Simulation summary

With ωB97M-V/SMD//B3LYP-D4, we obtain for aqueous-phase scission of the germanium–oxygen bond in Ge(OGeH3)(OH)2-OGeH3 (a molecular model for GeO2) by H2O2 (whose oxygen–oxygen bond stays intact) (3 further explicit waters, etchant at 1 mol/L, associative path) (remark: this method missed its lab check) a free energy of the product complex with respect to the isolated reactants at 25 °C of 34.7 kJ mol⁻¹. Calculations on the aqueous cleavage of the Si-F bond of Si(OH)3-F by water (helped by F⁻) (3 further explicit waters, etchant at 1 mol/L, associative path) with LC-ωPBE-D3(BJ)/SMD//B3LYP-D4 (remark: this method missed its lab check) yield a free energy of the product complex with respect to the isolated reactants at 25 °C of 7.5 kJ mol⁻¹. Calculations on the aqueous cleavage of the Si-O bond of SiF-O at a corner of the prism Si6O9, on the edge between its two triangles, whose other corners bear H (a cluster model of SiO2) by water (helped by H3PO4) (3 further explicit waters, etchant at 1 mol/L, associative path) with LC-ωPBE-D3(BJ)/SMD//B3LYP-D4 (remark: this method missed its lab check) yield a free energy of the product complex with respect to the isolated reactants at 25 °C of 18.3 kJ mol⁻¹. Calculations on aqueous Al-P scission with HBr as the etching species (AlCl2(H2O)-PH2 cluster for AlP) (3 further explicit waters, etchant at 1 mol/L, its parts already together, a path on which the metal first binds the new group) with r2SCAN-D4/SMD//B3LYP-D4 (remark: this method missed its lab check; includes the metal's uptake of water; the metal may hold too few waters) yield a free energy of the product complex with respect to the isolated reactants at 25 °C of -71.9 kJ mol⁻¹. With r2SCAN-D4/SMD//B3LYP-D4, we obtain for Sc-N bond breaking by HF2⁻(aq) in ScN modeled as a Sc(OH)2(H2O)-NHSc(OH)2(H2O) cluster (3 further explicit waters, etchant at 1 mol/L, a path on which the metal first binds the new group) (remark: this method missed its lab check; includes the metal's uptake of water; the metal may hold too few waters; forms with a further bridge, which can be much lower, were left out) a free energy of the product complex with respect to the isolated reactants at 25 °C of -199.4 kJ mol⁻¹. With LC-ωPBE-D3(BJ)/SMD//B3LYP-D4, we obtain for the aqueous cleavage of the Si-Ge bond of SiH-Ge at a corner of a ten-atom cage cut from silicon and capped with H, as on a (111) face, with Si elsewhere (a cluster model of SiGe) by F⁻ (3 further explicit waters, etchant at 1 mol/L, associative path) (remark: this method missed its lab check) a free energy of the product complex with respect to the isolated reactants at 25 °C of 27.3 kJ mol⁻¹. Calculations on the aqueous cleavage of the Si-N bond of Si(NH2)3-NH2 (a cluster model of silicon nitride) by HCl (3 further explicit waters, etchant at 1 mol/L, its parts already together, direct path with no adduct) with r2SCAN-D4/SMD//B3LYP-D4 (remark: this method missed its lab check) yield a free energy of the product complex with respect to the isolated reactants at 25 °C of -63.0 kJ mol⁻¹. Calculations on the aqueous SiF3-CH2CH2SiH3 + HF2⁻ reaction (Si-C bond broken, SiC or SiCO cluster model) (3 further explicit waters, etchant at 1 mol/L, associative path) with LC-ωPBE-D3(BJ)/SMD//B3LYP-D4 (remark: this method missed its lab check) yield a free energy of the product complex with respect to the isolated reactants at 25 °C of -90.3 kJ mol⁻¹. With ωB97M-V/C-PCM//B3LYP-D4, we obtain for aqueous Ge-O scission with H3PO4 as the etching species (GeCl(OH)2-OGeH3 cluster for GeO2) (3 further explicit waters, etchant at 1 mol/L, associative path) (remark: this method missed its lab check) a free energy of the product complex with respect to the isolated reactants at 25 °C of 25.6 kJ mol⁻¹. Calculations on Ge-Si bond oxidation by H2O2 + HCl in water (SiGe, cluster model GeH(OH)2-SiH3) (3 further explicit waters, etchant at 1 mol/L, its parts already together, multistep oxidation) with r2SCAN-D4/SMD//B3LYP-D4 (remark: this method missed its lab check) yield a free energy of the product complex with respect to the isolated reactants at 25 °C of -451.3 kJ mol⁻¹. With ωB97M-V/C-PCM//B3LYP-D4, we obtain for H3O⁺-promoted hydrolysis of the Si–H bond of Si(OH)3-H in aqueous acid (3 further explicit waters, etchant at 1 mol/L, associative path) (remark: this method missed its lab check; a structure keeps a stray imaginary mode; probably too high, as the hydronium must stay beside the bond) a free energy of the product complex with respect to the isolated reactants at 25 °C of -40.1 kJ mol⁻¹. Calculations on Si-N bond breaking by H2PO4⁻(aq) in SiCN modeled as a Si(CH3)2(NH2)-NHSiH3 cluster (3 further explicit waters, etchant at 1 mol/L, associative path) with r2SCAN-D4/SMD//B3LYP-D4 (remark: this method missed its lab check) yield a free energy of the product complex with respect to the isolated reactants at 25 °C of -22.9 kJ mol⁻¹.